When hafnium-doped GaAs (F-43m) with a dopant concentration of 6.9×10²⁰ atoms/cm³ (3.12% of the gallium replaced) (periodic dopants in charge state q = 0, undoped lattice parameters from r2SCAN, w/o SOC) is calculated with r²SCAN (remark: not checked against measurements; dopant states pin the Fermi level, so the carrier count is an estimate), the Hf character at the bottom of the conduction band is 0.1 % and the energy of the minority-spin conduction band edge relative to the majority-spin edge is 0.008 eV.